First-principles data

When Ag3PS4 (silver thiophosphate) in Pmn2_1, No. 31 is calculated with r²SCAN, the low-frequency dielectric constant is 9.2. When Ga3Hf2 in Fdd2, No. 43 is calculated with r2SCAN, from the Fermi surface, the average plasma frequency ωp is 3.53 eV. When Zr4BN3 in Pm-3m, No. 221 is calculated with r²SCAN, the E_f is -1.67 eV/atom. We ran r²SCAN on CrInCl6 in C2, No. 5 and found that its crystal density is 3.04 g/cm³, its energy above the convex hull of competing phases is 7 meV atom⁻¹ and its E_coh is 3.17 eV/atom.